Calculated properties

Y₃Ge₅ on an AlAs (001) substrate
functional: r²SCAN with HSE06 band edges
remark: this method failed a lab check: a barrier's change between two contacts on one III–V crystal; this method failed a lab check: a barrier's change between two nitrides or other such compounds on Si or Ge
electron Schottky barrier: 0.637 eV
hole Schottky barrier: 1.36 eV